[PET-OMAD-S (machine-learned potential)] Au2CuSn3 [R-3c]: lowest optical phonon at the zone centre (negative if imaginary) = 50.64 cm⁻¹
[r²SCAN] Ru3RhAl4 [Im-3m]: density = 8.062 g/cm³, mean distance to the nearest neighbour = 2.581 Å, lattice constant a = 5.960 Å, mean distance from Rh to its 8 nearest neighbours = 2.581 Å, mean distance from Ru to its 8 nearest neighbours = 2.581 Å
[SevenNet-l3i5+D3(BJ) (machine-learned potential)] Bi5SbTe9 [Cm], two-dimensional structure, layer number N = 1: formation energy = -0.14 eV/atom
[GGA-PBEsol] Y2Al3As2 [C2/m], (001) surface, 21.0 Å film: density of states within about 0.2 eV of the Fermi level = 0.343 states/eV per atom
[PET-OMAD-S (machine-learned potential)] Pb3Cd2Te5 [C2/m]: bulk modulus = 44 GPa
[DFT-LDA] PtNiTe2 [R3m]: elastic constant C13 = 52.16 GPa, elastic constant C33 = 74.25 GPa, elastic constant C44 = 28.27 GPa, Poisson's ratio (Hill average) = 0.348, longitudinal speed of sound in a polycrystal = 3.254 km/s, transverse speed of sound in a polycrystal = 1.573 km/s
[MACE-MPA-0 (machine-learned potential)] CoNi3HfZrSi4 [P2]: bulk modulus = 166 GPa
[SCAN] ordered Hf0.25Zr0.75O2 [I-42m], Nb atom occupying a Zr lattice site (Nb_{Zr}) (site 1 of 2), substituted fraction x = 1/6: net spin moment of the cell = 1 μB, largest spin moment on one atom = 0.863 μB
[PBE+D3(BJ)] In2SeS [R3m], sheet, 1 layer (remark: doubtful): hole mass (harmonic mean over directions) = 3.849 m_e
[GGA-PBEsol] CsCl-type SiRu, neutral Ru vacancy (V_{Ru}), supercell of 32 atoms, under ruthenium-rich conditions: formation energy = 2.30 eV
[r²SCAN] Y2ScAlO6 [R3]: formation energy = -3.70 eV/atom
[GGA-PBE] ordered Cd0.75Zn0.25Se0.25Te0.75 [R3m]: lattice constant a = 4.514 Å, lattice constant c = 44.30 Å
[GGA-PBE] SrPdPtAs2 [Cmme], Ag atom occupying a Pt lattice site (Ag_{Pt}), substituted fraction x = 1/6 (remark: doubtful: it includes the strain energy of another functional's geometry): substitution energy = 1.05 eV
[optB88-vdW] NbW3SeS3Te4 [Pm]: energy of mixing from NbW3Se4Te4 and NbW3S4Te4 in the Pm structure = -6.592 meV/atom
[PBE+D3] Ga3PAs2 [P63mc], (10-10) facet, film 10.2 angstroms in thickness: electron affinity = 3.88 eV
[GGA-PBEsol] TaW [Cmmm]: density of states within about 0.2 eV of the Fermi level = 0.746 states/eV per atom, mean Fermi velocity = 6.498 10⁵ m/s
[GGA-PBE] ordered RuGe0.5Si0.5 [P4/mmm], As atom occupying a Si lattice site (As_{Si}), 25% As doping: density of states within about 0.4 eV of the Fermi level = 0.275 states/eV per atom
[MEAM (force field)] Ag (silver) [Fm-3m], (111) facet, film 7.0 angstroms in thickness: surface energy = 0.83 J/m2; vs expt.: Ag (Fm-3m): mean surface energy = 1.14 J/m²
[GGA-PBEsol] HfZrTi2NbN5 [Imm2]: formation energy = -1.79 eV/atom
[GGA-PBEsol] ordered Mg0.5Cd0.5In2O4 [F-43m], H atom occupying an O lattice site (H_{O}) (next to 1 Cd and 3 In), 12.5% H doping: lattice constant a = 9.142 Å, mean distance from the doped site to its 4 nearest neighbours = 2.250 Å, change in volume per atom = 1.757 %
[GGA-PBEsol] Ag3Sb [Pmmn], Si atom occupying a Sb lattice site (Si_{Sb}), 12.5% Si-doped, under +1% (010) epitaxial strain: density of states within about 0.4 eV of the Fermi level = 0.275 states/eV per atom
[r²SCAN] ZrTi4N5 [Immm], (001) surface, 22.8 Å film: surface energy = 2.86 J/m2
[GGA-PBEsol] ordered Sn0.5Ge0.5 [P63mc]: density of states within about 0.2 eV of the Fermi level = 0.038 states/eV per atom
[HSE06@PBE] GeSiO4 [P21/c], (010) surface, 8.6 Å film: calculated band gap = 4.85 eV
[SevenNet-0 (machine-learned potential)] W2MoSi6 [C222], (001) facet, film 19.8 angstroms in thickness: surface energy = 1.09 J/m2
[revPBE] zinc-blende cadmium telluride [F-43m], (110) facet, film 13.9 angstroms in thickness: calculated smallest direct gap = 1.367 eV; vs expt.: bulk CdTe (cubic, F-43m): band gap = 1.45 eV
[r²SCAN] PdAsSe, (110)-oriented slab, thickness ≈ 9 Å: density of states within about 0.2 eV of the Fermi level = 0.417 states/eV per atom
[DFT-LDA] ordered Hf0.25Ti0.75Si2 [Amm2], In atom occupying a Si lattice site (In_{Si}) (next to 2 Hf, 6 Si and 4 Ti), 4.17% In doping: density of states within about 0.4 eV of the Fermi level = 0.294 states/eV per atom
[GGA-PBEsol] ordered Sn0.875Si0.125 [P-43m], P atom occupying a Si lattice site (P_{Si}), substituted fraction x = 1/4: lattice constant a = 6.404 Å, mean distance from the doped site to its 4 nearest neighbours = 2.661 Å, change in volume per atom = 0.625 %
[PET-OMat-S (machine-learned potential)] 4H-gallium selenide, two-dimensional structure, layer number N = 1 (remark: doubtful: it includes the strain energy of another functional's geometry): formation energy = -0.59 eV/atom
[PBE+D3(BJ)] TaMoSe2S2 [Cm]: mean spacing of the layers = 6.022 Å
[GGA-PBE] B2 cesium iodide, neutral I vacancy (V_{I}), 32-atom supercell: mean outward shift of the defect site's first shell of neighbours = 0.011 Å, largest shift of a host atom = 0.034 Å